Computed values

Q: What does TM give for Pt2CuAl (P4/mmm)?
A: The DOS near EF (about ±0.2 eV) is 0.189 states/eV per atom and the average Fermi velocity is 6.183 10⁵ m/s.

Q: What does r2SCAN give for NiAlAs (F-43m) (at the lattice parameters of NiAlP)?
A: The average nearest-neighbor distance ⟨dNN⟩ is 2.352 Å and the average of the 4 shortest interatomic distances from the As site is 2.352 Å.

Q: What does PBEsol give for half-Heusler ZrRhBi ((001) biaxial strain, ε = -1%) (remark: doubtful)?
A: The mean electronic dielectric constant ε∞ is 18.65 and the direction-averaged n(0) is 4.319.

Q: What does HSE06 give for MgAg2SnSe4 (P-42m)?
A: The calculated smallest valence-to-conduction band gap at the same k-point is 0.981 eV.

Q: What does PET-OMat-S (machine-learned potential) give for Ti2Nb4NiRu5 (I4/mmm)?
A: The θD from the mean sound velocity is 340.2 K.

Task: estimate the r2SCAN+SOC result for RbH2SI (Pmma).
Answer: calculated smallest valence-to-conduction band gap at the same k-point 4.123 eV

Q: What does GW (G0W0 from HSE06) give for AgCuGa2Se4 (I-4) (at 6 gigapascals)?
A: The calculated band-gap energy is 1.76 eV.

Q: What does r2SCAN+D3(BJ) give for K2YInO4 (P2/m)?
A: The electron band mass is 0.36 mₑ.